First-principles data

DFT (LDA) run on Se₂Sn₃TaTe₆ (Pm) finished: calculated band gap = 0.00 eV
vdW-DF2 run on Sn4Ge3 (P1) finished: mean density of states in a window of roughly ±0.4 eV centred on EF = 0.126 states/eV per atom
PET-MAD-S 1.6 (machine-learned potential) run on Al₁₂Ga₃Zn (P4/mmm), In atom occupying an Al lattice site (site 3 of 5), sublattice concentration 1/24 finished: substitution energy = 0.59 eV
DFT (r2SCAN) run on Ba₂CuO₆U(100) slab (I4/m), 8.5 Å thick finished: total magnetic moment per atom = 0.10 μB per atom
PET-OMAD-S (machine-learned potential) run on HfScZr₂ (Pnma) finished: bulk modulus K = 82 GPa
DFT (PBEsol) run on Ag2GeSSe2 (Cmc21), (010) surface, 3.6 Å film finished: surface energy σ = 0.24 J/m^2
SevenNet-0 (machine-learned potential) run on Ti3Pd5 (P4/mmm), Y substituting for Pd (next to 5 Pd and 5 Ti), 1 in 20 finished: substitution energy = 0.36 eV
optPBE-vdW run on Cu3ScIn2O6 (C2/m) finished: arithmetic mean of the Voigt and Reuss shear moduli = 36.75 GPa, modulus of elasticity (Hill average) = 100.2 GPa, excess enthalpy over a mechanical mixture of R3̄m CuInO₂ and R3̄m CuScO₂ = 19.70 meV per atom, Poisson's ratio (Voigt–Reuss–Hill average) = 0.364, speed of sound (longitudinal, polycrystalline) = 5.559 km/s, S-wave velocity of the polycrystalline material = 2.574 km/s
HISS run on CdGeK₂Se₄(100) slab (I4̄), 3.8 Å thick finished: calculated Eg (direct) = 2.875 eV
DD-r²SCANH run on Ba2CaPd3O6 (Fmmm), Bi substituting for Pd (site 2 of 2), 1 in 6 (remark: doubtful) finished: calculated max. energy gap near EF = 1.353 eV
HSE03 run on AlCoCuTi (F4̄3m) finished: mean density of states in a window of roughly ±0.4 eV centred on EF = 0.637 states/eV per atom
MACE-MPA-0 (machine-learned potential) run on Cd₃O₇Zn₄ (Cm), neutral antisite Cd on the Zn sublattice (site 1 of 4), 28-atom supercell, referenced to the pure elements finished: energy of formation = 0.98 eV